{"formula": "adsorbate-free Mo(110)", "case": "one impact of a neutral 50 eV Ar atom, incident along the normal, on a line that passes 1.56 Å from Mo at the top and 1.68 Å from Mo at the top, slab at 0 K, depths below the host's highest atom, negative above it", "xc": "r2SCAN molecular dynamics", "remark": "one trajectory, not a mean", "E_kin of the projectile at 0.8 fs [eV]": 50.03, "E_kin of the projectile at 5 fs [eV]": 49.97, "E_kin of the projectile at 9.2 fs [eV]": 49.61, "E_kin of the projectile at 13.4 fs [eV]": 48.45, "E_kin of the projectile at 17.7 fs [eV]": 44.46, "E_kin of the projectile at 22.4 fs [eV]": 33.28}
{"formula": "clean (-111) surface of monoclinic HfO2", "case": "one impact of a neutral 25 eV O atom, incident along the normal, on a line that passes 0.80 Å from O 1.2 Å below the top and 1.59 Å from Hf 1.2 Å below the top, slab at 0 K, depths below the host's highest atom, negative above it", "xc": "r2SCAN molecular dynamics", "remark": "one trajectory, not a mean", "E_kin of the projectile at 19.4 fs [eV]": 15.01, "E_kin of the projectile at 23.8 fs [eV]": 11.83, "E_kin of the projectile at 40.4 fs [eV]": 7.48, "E_kin of the projectile at 70.1 fs [eV]": 2.16, "E_kin of the projectile at 105.3 fs [eV]": 0.31, "E_kin of the projectile at 218.6 fs [eV]": 0.00}
{"formula": "NH2/NH-bearing β-Si3N4(0001) (6.0 and 6.0 per nm² respectively) after 4.0 exchanges per nm² of NH2 for F", "case": "one impact of a neutral 25 eV Ar atom, incident along the normal, aimed at a point 0.1 Å from the highest Si atom, on a line that passes 0.54 Å from H 0.8 Å above the top and 0.95 Å from N at the top, slab at 0 K, depths below the host's highest atom, negative above it", "xc": "r2SCAN molecular dynamics", "remark": "the total energy wasn't well conserved; one trajectory, not a mean", "E_kin of the projectile at 45.4 fs [eV]": 4.03, "E_kin of the projectile at 46.9 fs [eV]": 3.28, "E_kin of the projectile at 86.9 fs [eV]": 2.61, "E_kin of the projectile at 102.6 fs [eV]": 3.53, "E_kin of the projectile at 117 fs [eV]": 4.06, "E_kin of the projectile at 144 fs [eV]": 4.16}
{"formula": "initially adsorbate-free p(2×2) asymmetric-dimer Si(100) slab with F added at an areal density of 13.5 nm⁻²", "case": "one impact of a neutral 50 eV Ar atom, incident at 55° from the normal, on a line that passes 1.98 Å from F 1.0 Å above the top and 0.81 Å from F 0.9 Å above the top, slab at 0 K, depths below the host's highest atom, negative above it", "xc": "r2SCAN molecular dynamics", "remark": "one trajectory, not a mean", "E_kin of the projectile at 26.2 fs [eV]": 44.53, "E_kin of the projectile at 30.9 fs [eV]": 29.79, "E_kin of the projectile at 44.8 fs [eV]": 12.25, "E_kin of the projectile at 72.6 fs [eV]": 9.37, "E_kin of the projectile at 92.5 fs [eV]": 9.22, "E_kin of the projectile at 122.6 fs [eV]": 9.34}
{"formula": "Si0.5Ge0.5(100)-(2×1), with one Cl on each dimer atom", "case": "one impact of a neutral 15 eV Ar atom, incident along the normal, aimed at a point 0.1 Å from the highest atom, which is Cl, on a line that passes 0.10 Å from Cl 2.0 Å above the top and 0.75 Å from Ge at the top, slab at 0 K, depths below the host's highest atom, negative above it", "xc": "r2SCAN molecular dynamics", "remark": "one trajectory, not a mean", "E_kin of the projectile at 81 fs [eV]": 1.38}
{"formula": "low-cristobalite SiO2(101) carrying 4.9 Si-H per square nanometre", "case": "one impact of a neutral 25 eV Ar atom, incident along the normal, aimed at a point 0.1 Å from the highest Si atom, on a line that passes 0.68 Å from H 1.3 Å above the top and 0.10 Å from Si at the top, slab at 0 K, at the moment of the greatest force on the projectile", "xc": "r2SCAN molecular dynamics", "remark": "the total energy wasn't well conserved; one trajectory, not a mean", "projectile kinetic energy E_k [eV]": 4.90}
{"formula": "free-standing single-layer hexagonal BN", "case": "one impact of a neutral 15 eV Ar atom, incident along the normal, on a line that passes 0.71 Å from B at the top and 0.73 Å from N at the top, slab at 0 K, depths below the host's highest atom, negative above it", "xc": "r2SCAN molecular dynamics", "remark": "one trajectory, not a mean", "E_kin of the projectile at 1.3 fs [eV]": 15.03, "E_kin of the projectile at 8.9 fs [eV]": 14.85, "E_kin of the projectile at 16.6 fs [eV]": 13.23, "E_kin of the projectile at 26.4 fs [eV]": 5.73, "E_kin of the projectile at 28.2 fs [eV]": 4.23, "E_kin of the projectile at 65.7 fs [eV]": 0.67}
{"formula": "bare amorphous Al2O3", "case": "one impact of a neutral 15 eV Ar atom, incident along the normal, aimed at a point 0.1 Å from the highest atom, which is O, on a line that passes 0.10 Å from O at the top and 1.49 Å from Al 0.5 Å below the top, slab at 0 K, depths below the host's highest atom, negative above it", "xc": "r2SCAN molecular dynamics", "remark": "the total energy wasn't well conserved; one trajectory, not a mean; a learned potential made the glass", "E_kin of the projectile at 97.1 fs [eV]": 0.04, "E_kin of the projectile at 138.9 fs [eV]": 0.16, "E_kin of the projectile at 180.9 fs [eV]": 0.20, "E_kin of the projectile at 222.9 fs [eV]": 0.21, "E_kin of the projectile at 264.9 fs [eV]": 0.20, "E_kin of the projectile at 306.9 fs [eV]": 0.18}
{"formula": "bare Al(100)", "case": "one impact of a neutral 25 eV Ar atom, incident along the normal, aimed at a point 0.1 Å from the highest Al atom, on a line that passes 0.10 Å from Al at the top and 1.90 Å from Al 2.1 Å below the top, slab at 0 K, depths below the host's highest atom, negative above it", "xc": "r2SCAN molecular dynamics", "remark": "one trajectory, not a mean", "E_kin of the projectile at 63.2 fs [eV]": 0.19, "E_kin of the projectile at 105.3 fs [eV]": 0.01, "E_kin of the projectile at 147.7 fs [eV]": 0.22, "E_kin of the projectile at 190.6 fs [eV]": 0.75, "E_kin of the projectile at 245.1 fs [eV]": 1.45, "E_kin of the projectile at 268.5 fs [eV]": 1.51}
{"formula": "single-layer MoS2", "case": "one impact of a neutral 50 eV Ar atom, incident at 75° from the normal, on a line that passes 1.18 Å from S at the top and 0.63 Å from S at the top, slab at 0 K, depths below the host's highest atom, negative above it", "xc": "r2SCAN molecular dynamics", "remark": "one trajectory, not a mean", "E_kin of the projectile at 122 fs [eV]": 45.22}
{"formula": "Cl-covered W(110) (7.1 Cl nm⁻², added to the bare surface)", "case": "one impact of a neutral 25 eV Ar atom, incident along the normal, on a line that passes 1.48 Å from Cl 1.9 Å above the top and 0.57 Å from W at the top, slab at 0 K, depths below the host's highest atom, negative above it", "xc": "r2SCAN molecular dynamics", "remark": "one trajectory, not a mean", "E_kin of the projectile at 1.2 fs [eV]": 25.01, "E_kin of the projectile at 7.1 fs [eV]": 24.93, "E_kin of the projectile at 13 fs [eV]": 24.19, "E_kin of the projectile at 19.2 fs [eV]": 21.05, "E_kin of the projectile at 26 fs [eV]": 15.12, "E_kin of the projectile at 34.1 fs [eV]": 11.14}
{"formula": "single-layer WSe2", "case": "one impact of a neutral 5 eV H atom, incident along the normal, on a line that passes 0.51 Å from Se at the top and 1.48 Å from W 1.7 Å below the top, slab at 0 K, depths below the host's highest atom, negative above it", "xc": "r2SCAN molecular dynamics", "remark": "one trajectory, not a mean", "E_kin of the projectile at 0.3 fs [eV]": 5.04, "E_kin of the projectile at 2.3 fs [eV]": 5.07, "E_kin of the projectile at 4.3 fs [eV]": 5.06, "E_kin of the projectile at 6.4 fs [eV]": 4.39, "E_kin of the projectile at 7.8 fs [eV]": 1.39, "E_kin of the projectile at 9.3 fs [eV]": 3.95}